Calculated properties

According to TPSS, orthorhombic ordered ThSi₀.₅Ge₀.₅Se (space group No. 71) (remark: doubtful: it includes the strain energy of another functional's geometry) has an E_mix (ref. ThSiSe and ThGeSe, both I4/mmm) of 2.948 meV atom⁻¹.